First-principles data

[optB88-vdW] ordered BiSbS₁.₅Se₁.₅ in R3m, pressure: 4 GPa: V/N = 25 Å³/atom
[DFT (PBEsol)] PtCoPd₂Ge₄ in Pm: V/N = 15 Å³/atom
[MACE-MPA-0+D3(BJ) (machine-learned potential)] MoSSe in P63mc, +1.6% biaxial strain in the (0001) plane: V/N = 19 Å³/atom
[MACE-MPA-0 (machine-learned potential)] In₃PAsSb in Imm2: V/N = 31 Å³/atom